DFT results

[r²SCAN] MnBi2Se2Te2, two-dimensional structure: theoretical band gap = 1.07 eV
[PBE+D3(BJ)] Al3As2Sb [Pm]: theoretical band gap = 0.89 eV
[TPSS] Cd4S2TeSe [Amm2]: theoretical band gap = 0.43 eV
[SCAN] Pt2GaBi [Pmmn], -3% biaxial strain in the (001) plane, other dimensions held: theoretical band gap = 0.00 eV
[r2SCAN+SOC] MoSi2-type Hf2Cu [I4/mmm], +0.8% biaxial strain in the (001) plane: theoretical band gap = 0.00 eV
[PBE0@PBE] Mg3ZnO4 [C2/m]: theoretical band gap = 5.87 eV
[GGA-PBE] NaLiB2O4 [I-4], -1.2% uniaxial strain along [110]: theoretical band gap = 6.73 eV
[WC] delafossite CuAlO2 [R-3m], +1.6% biaxial strain in the (0001) plane: theoretical band gap = 1.92 eV